## Cu2HgSnTe4 in I-4, #82
PBEsol results
mean atomic volume: 29.4 A^3/atom